Computed values

| formula | space group | functional | result |
|---|---|---|---|
| chalcopyrite GaAlAs2 | I-42d | r²SCAN+rVV10, an upper bound | stabilisation energy of the polar phase relative to the non-polar reference 0.0 meV/atom; polarisation switching energy barrier Eb 0.0 meV/atom |
| ordered Mg0.2Zn0.8Se | Cmc21 | r²SCAN, an upper bound | stabilisation energy of the polar phase relative to the non-polar reference 168.6 meV/atom; polarisation switching energy barrier Eb 168.6 meV/atom |
| CdBeSe2 | Pna21 | r²SCAN, an upper bound | stabilisation energy of the polar phase relative to the non-polar reference 205.3 meV/atom; polarisation switching energy barrier Eb 205.3 meV/atom |
| K3GdI6 | C2 | r²SCAN+rVV10, an upper bound | stabilisation energy of the polar phase relative to the non-polar reference 1.5 meV/atom; polarisation switching energy barrier Eb 61.4 meV/atom |
| wurtzite zinc telluride | - | r²SCAN+rVV10, an upper bound | stabilisation energy of the polar phase relative to the non-polar reference 222.0 meV/atom |
| ordered Mg0.75Zn0.25O | Cm | r²SCAN+rVV10, an upper bound | stabilisation energy of the polar phase relative to the non-polar reference -81.8 meV/atom; polarisation switching energy barrier Eb 164.0 meV/atom |
| K2TlGdI6 | C2 | r²SCAN+rVV10, an upper bound | stabilisation energy of the polar phase relative to the non-polar reference 5.4 meV/atom; polarisation switching energy barrier Eb 79.3 meV/atom |